Computed values

r2SCAN+SOC run on Ca4Ag3AuP4 (space group Imm2) finished: volume = 20.8 Å³ per atom
GFN1-xTB (tight binding) run on Nb₄Se₇S (space group P3m1, no. 156) (remark: doubtful: it relaxed to a cell whose proportions differ from the given one's by over 8%) finished: volume = 17.1 Å³ per atom